Calculated properties

| crystal | space group | case | method | remark | result |
|---|---|---|---|---|---|
| GaAl5SbAs5 | P3m1 | - | DFT-HSE06 | - | min. optical phonon freq. at Γ (imag. as negative) 40.65 cm^-1 |
| TiAl3-type Pd3In | I4/mmm | - | DFT-HSE06 | without LO-TO splitting | highest optical phonon frequency at Γ 200 cm^-1 |
| Ge2PtSe3S3 | Cm | - | DFT-HSE06 | - | calculated band gap Eg 0.98 eV |
| Si2SnGe | Cc, #9 | - | HSEsol | without LO-TO splitting | highest optical phonon frequency at Γ 500 cm^-1 |
| B7NAs6 | R3, #146 | - | PET-OMat-S+D3(BJ) (machine-learned potential) | - | volume 12.2 Å3/atom |
| LaAgIn3 | I4mm | - | BEEF-vdW | - | calculated band gap Eg 0.00 eV |
| W3NbC2N2 | Pmm2 | - | r2SCAN-L | - | DOS within ~0.2 eV of EF 0.268 states/eV per atom |
| La2Pd2PAsO2 | P4mm, #99 | - | DFT-PBEsol | - | E_form -1.96 eV atom⁻¹ |
| PtSnSeS2 | C2/m, #12 | - | optB88-vdW | - | calculated Eg^dir 0.916 eV |
| SrPdPt2O6 | Cmmm, #65 | - | DFT-r2SCAN | - | E_form -1.19 eV atom⁻¹ |
| Ba3In2Zn | P4/mmm, #123 | at the lattice parameters of Ba3Mg2Zn | DFT-PBEsol | - | ρ0λ along c 21.21 10⁻¹⁶ Ω m² |
| Co4AlSi3 | Im-3m | - | DFT-r2SCAN | - | E_form -0.47 eV atom⁻¹ |
| Hf3ZrGe4 | Cm, #8 | - | rev-vdW-DF2 | - | DOS within ~0.4 eV of EF 0.364 states/eV per atom |
| W2SeS2Te | Cm | -1% uniaxial strain along [001] | rVV10 | - | volume 21.2 Å3/atom |
| Ca2GeI6 | R-3m, #166 | - | r2SCAN+D3(BJ) | - | average electron effective mass 0.38 m_e |
| W2Al | P-3m1, #164 | - | SevenNet-0 (machine-learned potential) | without LO-TO splitting | highest optical phonon frequency at Γ 304 cm^-1 |